First-principles data

We ran DD-PBE0 on Si3CO8 in #5 and found that its calculated minimum direct band gap is 10.79 eV.

We ran evGW0@r²SCAN on Bi4IrCo3Ti4 in #215 and found that its calculated minimum direct band gap is 1.318 eV and its median optical excitation energy is 3.464 eV.